{"compound": "a-SiO_x with x = 1.75 (simulation cell: Si₄₀O₇₀)", "system": "one triplet O2 molecule, at one cell's bottleneck, in a ring of 8 Si and 8 O atoms, centred 2.3 Å from the nearest atom of the undisturbed glass, closest contact O to O 2.65 Å", "method": "r2SCAN+rVV10", "remark": "the glass is a bond-switching model; the search can miss sites where the gas takes an electron or reacts", "length of the hop over the barrier [Å]": 5.9, "largest net move of an atom of the glass in the hop over the barrier [Å]": 0.1, "barrier of that single hop from its shallower side (at coarser settings) [eV]": 0.32, "barrier of that single hop from its deeper side (at coarser settings) [eV]": 0.39}